ωB97X-D3(BJ) run on gaseous RhBr, name: rhodium monobromide finished: d(Rh–Br) = 2.395 Å